Simulation summary

Ta3AlC2 (P63/mmc), dilute Si solute
functional: r2SCAN meta-GGA
heat of solution of Si: 0.12 eV
heat of solution of Si at saturation: 0.52 eV
change of volume by one atom of Si: -2.8 Å³